First-principles data

Task: estimate the HSE06 result for Sb2O3 in Pnma.
Answer: magnetic moment 0.00 μ_B/atom

Q: What does r2SCAN+rVV10 give for Cr3SbSe6 in R-3 (remark: the magnetic order is undecided)?
A: The magnetic moment is 0.00 μ_B/atom.

Q: What does r2SCAN+rVV10 give for Li4CdP2 in P3m1?
A: The magnetic moment is 0.00 μ_B/atom.

Q: What does r2SCAN give for Ba2Cu3Ag in P-3m1?
A: The magnetic moment is 0.00 μ_B/atom.

Task: estimate the r2SCAN result for YSiH in I41/amd.
Answer: magnetic moment 0.00 μ_B/atom

Task: estimate the r2SCAN+rVV10 result for Y2TcRuI in P63mc.
Answer: magnetic moment 0.00 μ_B/atom

Task: estimate the r2SCAN result for Li2RhIr in P-6m2 (remark: the magnetic order is undecided).
Answer: magnetic moment 0.07 μ_B/atom

Q: What does r2SCAN give for Y2S3 in C2/m?
A: The magnetic moment is 0.00 μ_B/atom.

Task: estimate the r2SCAN+rVV10 result for K4Po3 in P63/mmc.
Answer: magnetic moment 0.00 μ_B/atom

Task: estimate the r2SCAN result for CrSiP in C2/m.
Answer: magnetic moment 0.00 μ_B/atom

Q: What does r2SCAN give for Na2HgO2 in I4/mmm?
A: The magnetic moment is 0.00 μ_B/atom.

Q: What does r2SCAN give for LiH in P63/mmc?
A: The magnetic moment is 0.00 μ_B/atom.

Q: What does r2SCAN give for SrC4O4 in P4/m?
A: The magnetic moment is 0.00 μ_B/atom.

Task: estimate the r2SCAN result for DyMg4CuAg4 in P4mm (remark: 4f moments left out).
Answer: magnetic moment 0.00 μ_B/atom

Q: What does HSE06 give for Tl2TiF6 in P-3m1?
A: The magnetic moment is 0.00 μ_B/atom.

Task: estimate the r2SCAN result for Co3Cu2Be3Si in I4mm (remark: the magnetic order is undecided).
Answer: magnetic moment 0.00 μ_B/atom

Q: What does r2SCAN+rVV10 give for Li2TiS3 in C2/c?
A: The magnetic moment is 0.00 μ_B/atom.

Task: estimate the PBEsol result for Li2ZnAl2O5 in P21.
Answer: magnetic moment 0.00 μ_B/atom

Task: estimate the r2SCAN result for Ca2ZnH6 in Fm-3m.
Answer: magnetic moment 0.00 μ_B/atom

Q: What does r2SCAN give for RbNaSiO3 in Aea2?
A: The magnetic moment is 0.00 μ_B/atom.

Task: estimate the PBEsol result for La5AcIn2 in I4/mmm.
Answer: magnetic moment 0.00 μ_B/atom

Task: estimate the HSE06 result for LiCu3S2 in R3m.
Answer: magnetic moment 0.00 μ_B/atom

Q: What does PBE give for PbTeO3 in P21/m?
A: The magnetic moment is 0.00 μ_B/atom.

Task: estimate the r2SCAN result for SrCa2C3S in P21.
Answer: magnetic moment 0.00 μ_B/atom